Simulation summary

Formula & Symmetry & System & Functional & Remark & Result \\
\hline
ordered MoS0.25Se0.25Te1.5 & Cm & neutral Se on the Te site (Se_Te) (site 3 of 6), 24-atom cell, μi = μi(pure element) & optB88-vdW & doubtful: it includes the strain energy of another functional's geometry & formation enthalpy -0.83 eV \\
tetragonal Ba$_2$Ag$_3$Se$_2$S$_2$ & I4/mmm & (100)-oriented surface, 4.8 Å film & HSE06 hybrid DFT & doubtful & E$_{vac}$ − E$_F$ 4.03 eV \\
orthorhombic intermetallic CrIrCo$_2$ & Cmcm & (001)-oriented surface, 4.0 Å film & r2SCAN meta-GGA & doubtful & E$_{vac}$ − E$_F$ 4.95 eV \\
orthorhombic Sn$_4$Sb$_2$TeSe & Fmm2 & - & r2SCAN meta-GGA & - & average DOS within approximately ±0.4 eV of the Fermi level 0.412 states/eV per atom \\
Hf2Fe2IrRhIn2 & P-4m2 & - & r2SCAN meta-GGA & - & average DOS within approximately ±0.4 eV of the Fermi level 0.319 states/eV per atom \\
Sr2ZnPAs & - & (100) film, about 14 Å thick (on the ordered crystal's own axes) & HSE12+SOC & - & ionization energy 3.57 eV \\
HgZnSSe & Pm & (010) surface, 18.1 Å film & DFT-LDA & - & EA 5.05 eV \\
rhombohedral Pt$_3$Te$_2$Se & R32 & - & DFT (PBEsol) & - & average volume per atom 20.4 Å3/atom \\